r2SCAN+rVV10 run on hydroxylated (001) surface of anatase TiO2 with 4.7 terminal OH groups per nm², N atom (in C11H24N3Zr; bonded to 2 C and Zr; N-C 1.44 to 1.45 Å, N-Zr 2.02 Å) of reacted ZrCp(NMe2)3 (turned into C11H24N3Zr (with H from the slab, on O)), θ = 0.78 nm⁻² (remark: the real surface's full reconstruction is left out; other products may be lower) finished: vertical position with respect to the top non-H surface atom prior to adsorption = 2.5 angstrom
r2SCAN+rVV10 run on bare (111)-oriented copper surface, N atom (bonded to 2 C and Ti; N-C 1.45 to 1.46 Å, N-Ti 1.91 Å) of intact adsorbed Ti(NMe2)4, θ = 0.67 nm⁻² finished: vertical position with respect to the top non-H surface atom prior to adsorption = 2.9 angstrom
r2SCAN+rVV10 run on bare Pt(111), C atom (bonded to O and 2 C, and to Pt of the surface; C-O 1.36 Å, C-C 1.49 to 1.53 Å, C-surface Pt 2.11 Å) of intact adsorbed hexafluoroacetylacetone (enol), coverage 0.94 per nm² finished: vertical position with respect to the top non-H surface atom prior to adsorption = 2.0 angstrom
r2SCAN+rVV10 run on clean monoclinic ZrO2(-111) slab, Cl atom (bonded to Mo, and to Zr of the surface; Cl-Mo 2.59 Å, Cl-surface Zr 2.68 Å) of intact adsorbed MoOCl4, θ = 0.75 nm⁻² (remark: partly dissociated, with a bond stretched by over 18%) finished: vertical position with respect to the top non-H surface atom prior to adsorption = 1.3 angstrom
r2SCAN+rVV10 run on distorted cubic TaN(100) without adsorbates, O atom (bonded to C, and to Ta of the surface; O-C 1.28 Å, O-surface Ta 2.11 Å; one of 2 alike) of intact adsorbed W(CO)6, θ = 0.65 nm⁻² (remark: the thin slab distorts; the surface is metastable, as it has a lower form; a lower magnetic state wasn't used) finished: vertical position with respect to the top non-H surface atom prior to adsorption = 1.5 angstrom
r2SCAN+rVV10 run on pristine RuAl(110), C atom (bonded to 3 C and Ru; C-C 1.43 to 1.52 Å, C-Ru 2.23 Å) of intact adsorbed (2,4-dimethylpentadienyl)(ethylcyclopentadienyl)ruthenium, θ = 1.00 nm⁻² (remark: partly dissociated, with a bond stretched by over 18%) finished: vertical position with respect to the top non-H surface atom prior to adsorption = 2.9 angstrom
r2SCAN+rVV10 run on F/a-HfO2 at 6.7 F atoms nm⁻², Cl atom (bonded to Ti; Cl-Ti 2.19 Å) of intact adsorbed TiCl4, θ = 0.84 nm⁻² (remark: one small patch, and a learned potential made the glass; the surface is metastable, as it has a lower form; a bond of the surface opens) finished: vertical position with respect to the top non-H surface atom prior to adsorption = -0.5 angstrom
r2SCAN+rVV10 run on bare Ta(110), C atom (in C4O4W; bonded to O and W, and to 3 Ta of the surface; C-O 1.43 Å, C-W 2.15 Å, C-surface Ta 2.21 to 2.45 Å) of the adsorbed product of the step W(CO)5* → W(CO)4* + CO* (earlier: W(CO)6 dissociates at its bond to CO), coverage 0.81 per nm² (remark: the product may have lower forms) finished: vertical position with respect to the top non-H surface atom prior to adsorption = 1.5 angstrom
r2SCAN+rVV10 run on Cl-terminated Si(111) (one Cl per top-layer Si atom), F atom (bonded to Si of the surface; F-surface Si 1.60 Å) of reacted F2 (split into 2 × F (on Si)), θ = 0.87 nm⁻² (remark: other products may be lower) finished: vertical position with respect to the top non-H surface atom prior to adsorption = 0.3 angstrom
r2SCAN+rVV10 run on bare (110)-oriented tungsten surface, F atom (bonded to W; F-W 1.87 Å) of intact adsorbed WF6, θ = 0.88 nm⁻² (remark: at best metastable, as a reacted form is lower) finished: vertical position with respect to the top non-H surface atom prior to adsorption = 4.1 angstrom
r2SCAN+rVV10 run on bare Ge(100), with buckled dimers (p(2×2)), Cl atom (bonded to Ta; Cl-Ta 2.33 Å; one of 3 alike) of intact adsorbed TaCl5, coverage 0.78 per nm² finished: vertical position with respect to the top non-H surface atom prior to adsorption = 2.1 angstrom
r2SCAN+rVV10 run on amorphous InGaZnO4 bearing 6.9 OH groups per square nanometer, C atom (bonded to N and 3 C; C-N 1.47 Å, C-C 1.53 Å) of intact adsorbed SiH2(NHtBu)2, θ = 0.43 nm⁻² (remark: one small patch, and a learned potential made the glass; the surface is metastable, as it has a lower form; a bond of the surface opens) finished: vertical position with respect to the top non-H surface atom prior to adsorption = 3.3 angstrom